At the DFT (PBEsol) level, tetragonal La$_2$AlCd in P4/mmm (on the lattice of La2InCd) shows a softest optical mode frequency at q = 0 (negative if unstable) of 72.13 cm^-1.

At the DFT (r2SCAN) level, trigonal Gd$_2$O$_2$S in P$\bar{3}$m1 (on the lattice of Er2O2S) shows a softest optical mode frequency at q = 0 (negative if unstable) of 113.5 cm^-1.

At the Hartree-Fock level, c-Zr$_3$N$_4$ in I$\bar{4}$3d (-1% biaxial strain in the (001) plane) shows a softest optical mode frequency at q = 0 (negative if unstable) of 107.3 cm^-1.

According to PET-MAD-S 1.6 (machine-learned potential), In7As2Sb5 in R3m has a softest optical mode frequency at q = 0 (negative if unstable) of 21.10 cm^-1.

At the DFT (PBEsol) level, orthorhombic Sc$_2$NiAs in Amm2 (-3% biaxial strain in the (001) plane, other dimensions held) shows a softest optical mode frequency at q = 0 (negative if unstable) of 141.8 cm^-1.

According to MACE-MPA-0 (machine-learned potential), trigonal SrH$_2$CdO$_2$Cl$_2$ in P3m1 has a softest optical mode frequency at q = 0 (negative if unstable) of 27.77 cm^-1.

According to SevenNet-0 (machine-learned potential), tetragonal BaSrTa$_2$N$_2$Se$_4$ in I4mm has a softest optical mode frequency at q = 0 (negative if unstable) of -52.34 cm^-1.

According to DFT (PBEsol), trigonal MgPt$_3$In$_2$ in P$\bar{3}$m1 has a softest optical mode frequency at q = 0 (negative if unstable) of 45.41 cm^-1.

At the HISS level, trigonal BaInGeH in P3m1 (on the lattice of SrInGeH) shows a softest optical mode frequency at q = 0 (negative if unstable) of 103.5 cm^-1.

At the DFT (r2SCAN) level, Cd8Al in I4/mmm shows a softest optical mode frequency at q = 0 (negative if unstable) of 44.99 cm^-1.

At the DFT (r2SCAN) level, rhombohedral Mg$_2$LaNbO$_6$ in R3 shows a softest optical mode frequency at q = 0 (negative if unstable) of 113.3 cm^-1.

According to DFT (PBEsol), hexagonal Zr$_2$Al in P$\bar{6}$2m has a softest optical mode frequency at q = 0 (negative if unstable) of 125.2 cm^-1.

At the DFT-LDA level, Sn2GeSi5 in Cmm2 shows a softest optical mode frequency at q = 0 (negative if unstable) of 68.53 cm^-1.

At the DFT (r2SCAN) level, GeSi5 in Imm2 (at 4 GPa) shows a softest optical mode frequency at q = 0 (negative if unstable) of 119.5 cm^-1, a direction-averaged lattice contribution to the thermal conductivity at 300 K of 69.49 W m⁻¹ K⁻¹ and an average lattice thermal conductivity of the isotopically pure crystal at 300 K of 76.69 W m⁻¹ K⁻¹.

According to DFT (r2SCAN), orthorhombic Sr$_2$SnO$_4$ in Cmce (at 10 GPa) has a softest optical mode frequency at q = 0 (negative if unstable) of 53.75 cm^-1.

According to DFT (r2SCAN), orthorhombic B$_2$S$_3$ in Cmc2$_1$ (-0.5% uniaxial strain along [100]) has a softest optical mode frequency at q = 0 (negative if unstable) of 162.0 cm^-1, a one-third of the trace of the high-frequency dielectric tensor of 6.711 and a directionally averaged long-wavelength refractive index of 2.591.

According to rVV10, L12 Pt3Ag in Pm-3m has a softest optical mode frequency at q = 0 (negative if unstable) of 113.5 cm^-1.

At the DFT (r2SCAN) level, beta-PbO$_2$ in P4$_2$/mnm (+2.4% biaxial strain in the (100) plane, other dimensions held) shows a softest optical mode frequency at q = 0 (negative if unstable) of 87.20 cm^-1.

According to PET-OMAD-S (machine-learned potential), rhombohedral InAl$_3$As$_2$Sb$_2$ in R3m has a softest optical mode frequency at q = 0 (negative if unstable) of 38.94 cm^-1.

At the MACE-MPA-0 (machine-learned potential) level, Cu3Au-type ZrPt$_3$ (+1.5% biaxial strain in the (001) plane, other dimensions held) shows a softest optical mode frequency at q = 0 (negative if unstable) of 97.89 cm^-1.

At the rVV10 level, SrPbZn2O2S2 in P3m1 shows a softest optical mode frequency at q = 0 (negative if unstable) of 42.59 cm^-1.

According to PET-OMAD-S (machine-learned potential), tetragonal LaCu$_4$Ag$_2$ in I4/mmm has a softest optical mode frequency at q = 0 (negative if unstable) of 42.45 cm^-1.

According to hybrid DFT (HSE06), CrSi2 in P6422 has a softest optical mode frequency at q = 0 (negative if unstable) of 220.4 cm^-1.

According to DFT (PBEsol), rhombohedral Ag$_2$Li$_2$SrP$_2$ in R$\bar{3}$m has a softest optical mode frequency at q = 0 (negative if unstable) of 52.85 cm^-1.